Simulation summary

When monoclinic ZrO2 in P21/c is calculated with DFT (PBEsol), the Zr–O distance (4th nearest O atom) is 2.15 Å, the spring constant along the line from zirconium to the 4th closest oxygen atom is 3.3 eV/Å², the Zr–O distance (5th nearest O atom) is 2.17 Å, the spring constant along the line from zirconium to the 5th closest oxygen atom is 3.3 eV/Å², the Zr–O distance (6th nearest O atom) is 2.23 Å and the spring constant along the line from zirconium to the 6th closest oxygen atom is 1.7 eV/Å².